HSEsol run on Ta2Fe (P-3m1), at 2.5 GPa finished: lowest optical phonon at the zone centre (negative if imaginary) = 144.4 cm⁻¹
PET-OMAD-S (machine-learned potential) run on Mg2Cu2SnSb (P-4m2) finished: volume = 19.4 Å³/atom
DFT (LDA) run on RhZn (Pm-3m), lattice fixed to that of RhAl finished: calculated band gap = 0.00 eV
PET-OMat-S (machine-learned potential) run on ordered Sr0.5Ca0.5PdSi (P4mm) finished: shear modulus (Hill average) = 24.42 GPa, Young's modulus (Hill average) = 63.04 GPa, elastic constant C11 = 95.32 GPa, elastic constant C12 = 22.94 GPa, elastic constant C13 = 40.96 GPa, elastic constant C33 = 57.20 GPa